3rd TS for B-N cleavage with OH⁻(aq) as the etching species and the B(OH)$_2$-NHSiH$_3$ cluster standing in for SiBN, 3 further explicit waters, etchant at 1 mol/L, associative path; at this point: B-N breaks by B3LYP-D4/C-PCM -> internuclear distance of the scissile B–N bond to the leaving group 2.056 Å, imaginary-mode frequency ν$_i$ (magnitude) 257 1/cm
first TS of the aqueous B(OH)$_2$-NHSiH$_3$ + HF reaction (B-N bond breaking, cluster model of SiBN), 3 further explicit waters, etchant at 1 mol/L, associative path; at this point: B-F forms and H transfer by B3LYP-D4/C-PCM -> internuclear distance of the scissile B–N bond to the leaving group 1.461 Å, imaginary-mode frequency ν$_i$ (magnitude) 292 1/cm, bond-forming B–F distance 1.855 Å, angle between the forming bond and the leaving-group bond 105 °
TS2 for B–N cleavage in B(OH)$_2$-NHSiH$_3$ (SiBN cluster model) by HF + H$_3$O⁺ in water, 3 further explicit waters, etchant at 1 mol/L, its parts already together, associative path; at this point: B-N breaks by B3LYP-D4/C-PCM -> internuclear distance of the scissile B–N bond to the leaving group 2.401 Å, imaginary-mode frequency ν$_i$ (magnitude) 112 1/cm
first intermediate in the aqueous cleavage of the B-N bond of B(NH2)(OH)-NHB(NH2)2 (a cluster model of boron nitride) by F⁻, 3 further explicit waters, etchant at 1 mol/L, associative path; at this point: adduct by B3LYP-D4/C-PCM -> internuclear distance of the scissile B–N bond to the leaving group 1.517 Å, B–F distance to the incoming group 1.490 Å, angle θ between the newly formed bond and the bond to the leaving group (LG) 108 °
gaseous B(NMe2)2, name: bis(dimethylamido)boron by ωB97X-D3(BJ) -> r(B-N) (center to ligand) 1.408 Å, θ(N–B–N) 129 °
gas-phase ligand exchange between BCl$_3$ and SiH$_3$N(CH$_3$)$_2$ to form BCl$_2$N(CH$_3$)$_2$ and SiH$_3$Cl by ωB97X-D3(BJ) -> r(B–N) for the bond formed in the first product 1.39 Å, Mayer bond order of the new B-N bond in the first product 1.48, Hirshfeld charge of B in the first product 0.16 e, newly formed Si–Cl bond distance in product 2 2.05 Å, Mayer bond order between the newly bonded Si and Cl atoms in the second product 1.13, partial atomic charge of silicon in the second product (Hirshfeld method) 0.34 e
third transition state in the aqueous cleavage of the B-N bond of B(NH2)(OH)-NHB(NH2)2 (a cluster model of boron nitride) by F⁻, 3 further explicit waters, etchant at 1 mol/L, associative path; at this point: B-N breaks by B3LYP-D4/C-PCM -> internuclear distance of the scissile B–N bond to the leaving group 2.142 Å, imaginary-mode frequency ν$_i$ (magnitude) 268 1/cm